Simulation summary

With r²SCAN ΔSCF, we obtain for an O atom (bonded to 2 Si at 1.62 to 1.71 Å with an angle of 96°; 2.6 Å from the defect's centre; 3.8 Å into the amorphous SiO2 from the electrode's outer plane) at interstitial O (2.0 Å into the amorphous SiO2 from the electrode's outer plane) in a stack of TiN(001)/amorphous SiO2/TiN(001) with an excess of 1.7 O atoms nm⁻² (remark: atoms' shifts narrowly missed their lab check; one small model of the interface; the shift's zero is unsure by a few tenths of an eV) an O 1s CLS vs. the mean BE 3–5.5 Å from the metal in defect-free a-SiO2 of -1.40 eV.
With DFT (PBEsol), we obtain for a perovskite (SrTiO3)_4 cell with Bi occupying 1 and Na occupying 1 of the Sr positions (lowest in energy of the configurations tested, no applied stress, space group Pm, referred to pseudocubic axes a ≤ b ≤ c) (remark: not checked against measurements) a unit cell parameter a of 3.856 Å, a b-axis length of 3.882 Å, a length of lattice vector c of 3.949 Å, a volume per f.u. of 59.11 Å³, an average M–X–M angle between connected octahedra of 163.3 deg and a maximum deviation from 90° of the angles between lattice vectors of 0.5 deg.
With r²SCAN-D4/SMD//B3LYP-D4 with no outer waters, we obtain for the aqueous conversion of [Y(HPO4)(H2O)8]⁺ (capped square antiprismatic, singlet, ligand bound by 1 phosphoryl O, protonated at phosphoryl O) to [Y(HPO4)(H2O)6]⁺ (capped trigonal prismatic, singlet, ligand bound by 1 phosphoryl O, protonated at phosphoryl O) (balanced by liquid water; ligand, in any protonation state: phosphate) (remark: not checked against measurements) a standard Gibbs energy change at 25 °C of -1.4 kJ/mol.
Calculations on the reaction O-H* + BCl3 → O-BCl2* + HCl (first ligand exchange) on hydroxylated α-Al2O3(0001) surface (15.3 bridging OH nm⁻²) (A = 1.37 nm² per surface cell) with HSE06-D3(BJ)//r²SCAN+rVV10 (remark: r2SCAN+rVV10 missed its lab check on barriers) yield an activation energy from the adsorbed state of 0.40 eV and an E_TS − E(separated reactants) of -1.25 eV.